Relaxed structures from a DFT study of the Al vacancy at the Al core of the 30° Shockley partial in AlAs (F-43m)

They can include metastable forms and reference structures, such as a clean host or a free molecule. Learned potentials proposed many of the starting structures, and made any amorphous part.

The defect in the dipole's cell (Al287As288, charge +3, net moment 0.9 μB), relaxed in r2SCAN:
575
Lattice="21.4726 -19.6914 0.9582 20.3661 19.6914 -0.876 0 0 16.0645" pbc="T T T"
As 12.509 9.418 -0.363
Al 28.768 10.226 -0.312
Al 14.836 10.254 -0.271
As 14.849 12.735 -0.284
As 17.214 6.145 -0.191
Al 19.537 6.954 -0.153
Al 26.482 6.964 -0.193
As 19.508 9.413 -0.19
As 26.459 9.413 -0.225
Al 21.828 10.224 -0.181
As 21.829 12.684 -0.169
Al 17.189 13.528 -0.198
Al 24.145 13.497 -0.193
Al 17.287 3.689 -0.111
Al 24.241 3.678 -0.056
As 24.18 6.134 -0.142
As 17.24 15.998 -0.147
As 24.168 15.956 -0.13
Al 19.582 16.812 -0.102
As 21.939 2.855 -0.046
As 12.999 -0.462 0.132
As 19.775 -0.414 0.085
Al 15.245 0.416 0.058
Al 22.085 0.4 0.093
As 17.595 -3.688 0.21
As 24.578 -3.705 0.242
Al 19.908 -2.872 0.191
As 26.648 -0.445 0.155
Al 28.908 0.382 0.158
Al 13.019 -2.925 0.279
Al 26.898 -2.892 0.296
As 29.335 -6.965 0.416
Al 10.745 -6.311 0.453
Al 31.662 -6.126 0.513
As 10.781 -3.901 0.46
As 31.692 -3.641 0.46
As 8.404 -7.024 0.583
Al 6.103 -2.907 0.691
Al 34.042 -2.858 0.706
As 6.146 -0.434 0.832
Al 31.954 0.546 0.797
As 34.2 -0.385 0.873
Al 3.906 0.441 0.926
As 41.183 -0.409 0.985
Al 38.86 0.421 0.989
As 4.237 2.883 1.18
Al 6.599 3.682 1.259
Al 34.519 3.737 1.353
As 6.652 6.142 1.371
As 34.571 6.179 1.462
As 32.232 2.878 1.571
Al 8.998 6.926 1.563
Al 11.342 10.248 1.628
As 9.596 -0.619 1.748
As 11.442 2.816 1.669
As 13.704 6.139 1.723
Al 29.946 6.994 1.683
As 29.943 9.437 1.681
Al 13.765 3.679 1.8
As 27.65 6.156 1.813
Al 16.032 6.964 1.797
As 16.01 9.431 1.751
As 22.988 9.406 1.827
Al 18.339 10.237 1.808
Al 25.301 10.22 1.792
As 18.349 12.703 1.813
As 25.296 12.675 1.802
Al 20.676 13.514 1.84
As 18.461 2.863 1.924
Al 27.676 3.707 1.89
As 20.705 6.134 1.867
Al 23.019 6.949 1.865
As 20.725 15.978 1.901
Al 23.049 16.805 1.896
As 25.397 2.855 1.969
Al 20.776 3.677 1.952
As 18.742 -16.819 2.136
Al 21.068 -15.988 2.117
As 16.318 -0.415 2.122
As 23.249 -0.428 2.128
Al 11.787 0.401 2.058
Al 18.623 0.409 2.094
As 21.137 -13.529 2.219
Al 23.465 -12.71 2.24
As 21.081 -3.695 2.208
Al 16.443 -2.872 2.221
Al 23.398 -2.885 2.233
As 30.189 -0.413 2.185
Al 25.541 0.404 2.153
Al 16.521 -12.696 2.265
As 16.526 -10.243 2.311
As 23.488 -10.249 2.282
Al 18.843 -9.424 2.274
Al 25.818 -9.44 2.337
As 18.821 -6.967 2.269
As 25.81 -6.977 2.322
Al 14.183 -6.167 2.343
Al 21.139 -6.153 2.264
As 14.144 -3.709 2.307
As 28.103 -3.702 2.334
Al 11.895 -9.455 2.449
Al 28.139 -6.166 2.403
Al 9.565 -3.021 2.385
Al 30.425 -2.863 2.392
As 30.491 -10.287 2.485
As 11.882 -7.01 2.484
As 32.832 -6.963 2.545
Al 7.242 -6.217 2.604
Al 35.167 -6.155 2.688
As 7.255 -3.765 2.651
As 35.212 -3.677 2.732
Al 7.496 0.411 2.721
Al 37.563 -2.876 2.83
As 2.806 -0.42 2.928
As 37.686 -0.404 2.988
Al 0.508 0.421 2.952
Al 35.396 0.479 2.953
As 7.819 2.82 3.254
As 35.636 2.904 3.349
Al 33.435 6.98 3.501
Al 10.189 3.586 3.609
Al 31.1 3.708 3.627
As 10.179 6.07 3.6
As 31.13 6.153 3.649
Al 12.508 6.934 3.709
As 12.508 9.412 3.658
Al 28.783 10.226 3.708
As 14.857 12.708 3.75
As 17.206 6.141 3.824
Al 26.495 6.962 3.828
As 19.505 9.416 3.822
As 26.47 9.414 3.793
Al 14.838 10.236 3.752
Al 21.827 10.23 3.833
As 21.836 12.694 3.842
Al 17.191 13.515 3.822
Al 24.156 13.511 3.82
As 14.946 2.857 3.85
As 28.841 2.875 3.905
Al 17.275 3.68 3.909
As 24.19 6.135 3.879
Al 19.531 6.954 3.863
As 17.244 15.983 3.878
As 24.209 15.976 3.879
Al 19.579 16.805 3.917
As 21.952 2.856 3.977
Al 24.254 3.68 3.972
As 22.211 -16.814 4.119
Al 24.548 -15.986 4.147
As 19.809 -0.419 4.106
Al 15.093 0.409 4.096
Al 22.108 0.402 4.126
Al 17.598 -15.977 4.152
Al 19.984 -12.7 4.233
As 17.612 -3.697 4.226
Al 19.92 -2.876 4.21
As 12.754 -0.431 4.194
As 26.748 -0.434 4.171
Al 29.021 0.445 4.155
As 17.662 -13.521 4.261
As 24.621 -13.528 4.251
Al 26.958 -12.718 4.328
As 20 -10.241 4.28
Al 15.374 -9.435 4.333
Al 22.323 -9.427 4.287
As 15.354 -6.982 4.334
As 22.308 -6.967 4.28
Al 17.664 -6.154 4.28
Al 24.633 -6.161 4.317
As 24.584 -3.699 4.26
Al 12.96 -2.886 4.299
Al 26.908 -2.894 4.315
As 13.067 -10.273 4.42
As 26.99 -10.253 4.357
As 29.334 -6.968 4.433
Al 29.325 -9.446 4.471
Al 10.691 -6.155 4.477
Al 31.661 -6.123 4.526
As 10.647 -3.665 4.49
As 31.675 -3.627 4.452
As 8.399 -7.011 4.601
Al 6.17 -2.904 4.7
Al 34.042 -2.896 4.751
As 6.421 -0.437 4.795
Al 4.078 0.411 4.902
As 34.308 -0.423 4.991
As 41.173 -0.418 5.014
Al 38.879 0.427 5.029
As 4.262 2.867 5.181
Al 6.614 3.671 5.256
Al 34.587 3.772 5.42
As 6.66 6.135 5.375
As 34.591 6.207 5.499
Al 32.268 0.629 5.623
Al 9.002 6.926 5.573
Al 11.34 10.254 5.645
As 11.398 2.787 5.71
As 32.273 3.01 5.674
As 13.691 6.121 5.744
Al 29.978 6.945 5.695
As 29.955 9.399 5.69
Al 13.74 3.654 5.826
As 27.669 6.142 5.831
Al 16.023 6.95 5.816
As 16.008 9.416 5.773
As 22.985 9.406 5.841
Al 18.338 10.228 5.824
Al 25.298 10.217 5.805
As 18.354 12.693 5.829
As 25.289 12.671 5.82
As 18.466 2.864 5.937
Al 27.714 3.694 5.928
As 20.705 6.136 5.881
Al 23.019 6.95 5.879
Al 20.679 13.511 5.853
As 20.734 15.975 5.91
Al 23.057 16.809 5.899
As 25.429 2.849 5.989
Al 20.78 3.679 5.967
As 18.729 -16.811 6.147
Al 21.058 -15.981 6.13
As 16.337 -0.421 6.078
Al 18.637 0.41 6.085
As 21.135 -13.523 6.234
As 21.09 -3.688 6.232
Al 16.444 -2.877 6.222
As 23.296 -0.421 6.153
As 30.21 -0.417 6.23
Al 25.607 0.398 6.179
Al 16.538 -12.68 6.29
Al 23.461 -12.701 6.256
As 16.533 -10.23 6.336
As 23.489 -10.241 6.298
Al 18.85 -9.416 6.295
As 18.826 -6.959 6.292
As 25.816 -6.968 6.339
Al 14.187 -6.175 6.342
Al 21.144 -6.147 6.284
As 14.145 -3.718 6.284
Al 23.408 -2.879 6.254
Al 11.661 0.388 6.274
Al 11.897 -9.467 6.43
Al 25.82 -9.433 6.355
As 11.885 -7.022 6.429
Al 28.146 -6.16 6.421
As 28.118 -3.69 6.354
Al 30.454 -2.886 6.43
As 30.492 -10.286 6.501
As 32.828 -6.953 6.564
Al 7.235 -6.226 6.627
Al 9.537 -3.016 6.62
Al 35.171 -6.168 6.715
As 7.23 -3.778 6.702
As 35.221 -3.696 6.767
Al 37.574 -2.888 6.855
As 2.853 -0.414 6.877
Al 0.556 0.424 6.927
Al 7.364 0.436 6.939
As 37.749 -0.42 7.038
Al 35.481 0.473 7.068
As 9.539 -0.61 7.243
As 7.779 2.855 7.289
As 35.671 2.907 7.408
Al 33.441 7.01 7.537
Al 10.165 3.605 7.639
As 10.17 6.084 7.619
As 31.145 6.158 7.705
Al 12.503 6.941 7.726
As 12.505 9.419 7.676
Al 28.775 10.211 7.705
Al 31.149 3.709 7.784
As 17.211 6.146 7.84
Al 26.494 6.951 7.839
As 19.505 9.415 7.839
As 26.464 9.403 7.803
Al 14.84 10.233 7.772
Al 21.825 10.227 7.848
As 14.861 12.704 7.775
Al 17.199 13.506 7.839
Al 24.142 13.5 7.836
As 14.967 2.858 7.862
As 28.881 2.874 7.95
Al 17.284 3.69 7.92
As 24.188 6.129 7.89
Al 19.534 6.956 7.877
As 21.826 12.687 7.859
As 17.265 15.971 7.895
As 24.164 15.959 7.899
Al 19.601 16.805 7.934
As 21.955 2.855 7.99
Al 24.261 3.673 7.984
As 22.224 -16.809 8.12
Al 24.561 -15.985 8.148
As 19.799 -0.409 8.124
Al 15.241 0.416 8.09
Al 22.12 0.401 8.143
Al 17.623 -15.971 8.184
As 17.602 -3.684 8.244
Al 19.916 -2.867 8.227
As 12.995 -0.464 8.163
As 26.822 -0.418 8.214
As 17.677 -13.515 8.283
As 24.628 -13.525 8.257
Al 19.995 -12.694 8.254
Al 26.966 -12.722 8.337
As 20.01 -10.236 8.297
Al 22.332 -9.42 8.305
As 22.319 -6.96 8.297
Al 17.659 -6.143 8.298
Al 24.643 -6.15 8.335
As 24.601 -3.687 8.277
Al 13.017 -2.927 8.31
Al 26.926 -2.881 8.342
Al 29.116 0.453 8.278
As 26.994 -10.253 8.371
As 13.055 -10.234 8.442
Al 15.371 -9.419 8.353
As 15.344 -6.964 8.354
Al 29.328 -9.44 8.488
As 29.339 -6.96 8.451
Al 10.745 -6.314 8.481
Al 31.664 -6.104 8.549
As 10.779 -3.903 8.49
As 31.688 -3.607 8.497
As 8.405 -7.036 8.607
Al 6.1 -2.904 8.719
Al 34.069 -2.865 8.78
As 6.143 -0.432 8.859
As 34.307 -0.405 9.027
As 41.27 -0.42 9.022
Al 3.904 0.444 8.951
Al 38.977 0.422 9.042
As 4.234 2.886 9.206
Al 6.597 3.684 9.289
As 6.652 6.145 9.403
Al 34.594 3.768 9.482
As 34.605 6.206 9.517
Al 8.998 6.93 9.596
As 11.44 2.815 9.701
Al 29.956 7 9.7
As 29.945 9.442 9.705
Al 11.339 10.263 9.664
As 9.591 -0.618 9.776
As 32.327 2.915 9.792
Al 13.762 3.678 9.831
As 13.703 6.138 9.755
As 27.664 6.148 9.845
Al 16.032 6.957 9.833
As 16.014 9.421 9.793
Al 18.342 10.23 9.844
Al 25.3 10.222 9.816
As 25.294 12.676 9.829
As 20.703 6.137 9.895
Al 23.017 6.952 9.89
As 22.987 9.409 9.854
As 18.356 12.693 9.853
Al 20.68 13.509 9.876
As 20.733 15.972 9.94
Al 23.055 16.804 9.932
As 18.46 2.865 9.952
As 25.431 2.853 10.004
Al 20.776 3.68 9.978
Al 27.715 3.696 9.953
Al 21.088 -15.98 10.146
Al 11.783 0.401 10.088
Al 18.622 0.412 10.12
As 18.771 -16.812 10.164
As 21.102 -3.68 10.242
As 16.317 -0.413 10.151
As 23.331 -0.411 10.167
Al 25.655 0.406 10.213
As 21.15 -13.521 10.251
Al 16.549 -12.675 10.308
Al 23.475 -12.701 10.272
As 16.541 -10.225 10.347
As 23.497 -10.239 10.315
Al 18.857 -9.41 10.308
As 18.834 -6.954 10.303
Al 21.153 -6.139 10.298
As 14.144 -3.706 10.338
Al 16.444 -2.87 10.252
Al 23.423 -2.87 10.271
Al 25.826 -9.426 10.37
As 25.822 -6.961 10.356
Al 14.184 -6.163 10.374
Al 28.15 -6.144 10.438
As 28.125 -3.675 10.378
Al 9.563 -3.02 10.414
As 30.318 -0.378 10.363
As 30.492 -10.281 10.521
Al 11.896 -9.448 10.48
As 11.882 -7.004 10.515
Al 30.452 -2.847 10.479
Al 32.572 0.551 10.465
As 32.825 -6.94 10.588
Al 7.24 -6.215 10.625
Al 35.169 -6.158 10.735
As 7.251 -3.763 10.678
As 35.226 -3.689 10.79
Al 7.492 0.412 10.752
Al 37.59 -2.906 10.869
As 37.877 -0.454 11.038
As 2.834 -0.423 10.968
Al 0.545 0.422 11.002
Al 35.619 0.381 11.05
As 7.816 2.821 11.285
As 35.742 2.858 11.409
Al 33.444 7.01 11.54
Al 10.188 3.586 11.641
As 10.179 6.071 11.632
Al 31.12 3.824 11.732
As 31.12 6.254 11.705
Al 12.507 6.935 11.74
As 12.508 9.413 11.688
Al 28.774 10.246 11.723
Al 26.489 6.968 11.848
As 26.466 9.42 11.817
Al 14.839 10.234 11.79
As 14.861 12.704 11.789
As 14.945 2.857 11.88
Al 17.274 3.679 11.939
As 17.207 6.139 11.858
As 24.185 6.14 11.901
Al 19.532 6.953 11.894
As 19.508 9.414 11.857
Al 21.829 10.229 11.865
As 21.84 12.692 11.877
Al 17.196 13.506 11.862
Al 24.158 13.51 11.852
As 17.254 15.968 11.926
As 24.212 15.975 11.916
As 21.949 2.859 11.998
As 28.883 2.898 11.969
Al 24.251 3.685 11.99
Al 19.587 16.798 11.958
As 19.812 -0.415 12.124
Al 15.089 0.409 12.124
Al 22.112 0.405 12.132
As 22.225 -16.809 12.152
Al 17.656 -15.965 12.196
Al 24.558 -15.982 12.18
Al 19.924 -2.871 12.238
As 12.75 -0.429 12.224
As 17.691 -13.51 12.299
As 24.629 -13.522 12.284
Al 20.006 -12.688 12.269
As 20.015 -10.229 12.313
Al 22.337 -9.412 12.32
As 22.325 -6.951 12.314
Al 17.669 -6.147 12.311
As 17.616 -3.691 12.256
As 24.616 -3.672 12.297
Al 12.959 -2.883 12.33
As 26.881 -0.384 12.266
Al 26.963 -12.71 12.361
As 26.995 -10.243 12.39
Al 15.382 -9.42 12.366
As 15.359 -6.97 12.366
Al 24.652 -6.137 12.353
Al 26.944 -2.85 12.37
Al 29.214 0.492 12.399
As 13.074 -10.247 12.456
Al 29.328 -9.431 12.506
As 29.338 -6.95 12.468
Al 10.689 -6.147 12.506
As 10.645 -3.659 12.52
As 31.665 -3.586 12.534
As 8.394 -6.996 12.625
Al 31.656 -6.083 12.573
Al 6.173 -2.905 12.733
Al 34.002 -2.727 12.709
As 6.427 -0.438 12.832
As 33.983 -0.212 12.753
Al 4.085 0.411 12.947
As 41.219 -0.428 13.067
Al 38.938 0.422 13.095
As 4.264 2.868 13.218
Al 6.615 3.673 13.29
Al 34.607 3.748 13.432
As 6.662 6.137 13.408
As 34.589 6.2 13.524
Al 9.003 6.929 13.604
As 11.399 2.787 13.742
As 32.274 3.091 13.72
Al 29.931 7.025 13.717
As 29.935 9.462 13.72
Al 11.344 10.259 13.673
As 13.693 6.12 13.775
As 16.011 9.415 13.808
Al 25.299 10.219 13.834
Al 13.741 3.654 13.858
As 20.704 6.136 13.912
As 27.645 6.163 13.857
Al 16.025 6.949 13.85
Al 23.018 6.951 13.907
As 22.986 9.407 13.873
Al 18.341 10.227 13.861
As 18.357 12.691 13.871
As 25.29 12.672 13.852
Al 20.682 13.508 13.89
Al 23.059 16.806 13.937
As 18.463 2.864 13.966
As 25.403 2.86 14.009
Al 20.776 3.679 13.991
Al 27.688 3.713 13.953
As 20.737 15.971 13.953
As 16.334 -0.419 14.105
Al 18.633 0.41 14.105
As 18.773 -16.812 14.191
Al 21.087 -15.976 14.172
As 23.259 -0.422 14.163
Al 25.556 0.406 14.17
As 21.15 -13.517 14.271
Al 16.542 -12.683 14.319
Al 23.473 -12.691 14.291
As 23.501 -10.229 14.331
Al 18.852 -9.417 14.326
As 18.826 -6.96 14.323
Al 21.145 -6.148 14.315
As 14.144 -3.713 14.315
As 21.087 -3.689 14.261
Al 16.444 -2.875 14.251
Al 23.404 -2.879 14.279
Al 11.663 0.388 14.308
As 16.533 -10.231 14.367
Al 25.832 -9.414 14.387
As 25.838 -6.943 14.373
Al 14.188 -6.168 14.374
As 28.172 -3.627 14.398
As 30.495 -10.282 14.531
Al 11.893 -9.449 14.462
As 11.884 -7.007 14.461
Al 28.17 -6.111 14.455
Al 30.499 -2.712 14.525
As 30.552 -0.201 14.528
As 32.83 -6.95 14.589
Al 7.236 -6.224 14.661
Al 35.155 -6.112 14.716
As 7.232 -3.777 14.736
As 35.185 -3.62 14.731
Al 9.539 -3.015 14.654
Al 37.547 -2.862 14.867
As 2.854 -0.417 14.924
Al 35.307 0.48 14.898
As 37.633 -0.391 15.005
Al 0.554 0.42 14.987
Al 7.368 0.435 14.976
As 9.542 -0.61 15.281
As 7.781 2.855 15.323
As 35.678 2.876 15.411
As 10.172 6.084 15.65
Al 33.423 7.013 15.55
Al 10.167 3.605 15.671
Al 31.055 3.804 15.739
As 31.1 6.24 15.7
Al 12.506 6.94 15.756
As 14.969 2.859 15.895
As 28.813 2.862 15.964
As 22.231 -16.813 16.169
Al 17.623 -15.982 16.205
Al 24.565 -15.986 16.188
As 17.671 -13.526 16.312
As 24.629 -13.526 16.293
Al 19.99 -12.701 16.285
As 20.005 -10.243 16.329
Al 22.327 -9.428 16.337
As 22.31 -6.969 16.328
Al 17.655 -6.147 16.329
Al 26.966 -12.723 16.37
As 26.994 -10.255 16.403
Al 15.366 -9.42 16.382
As 15.34 -6.966 16.385
Al 24.634 -6.162 16.365
As 13.049 -10.23 16.468
Al 29.326 -9.444 16.517
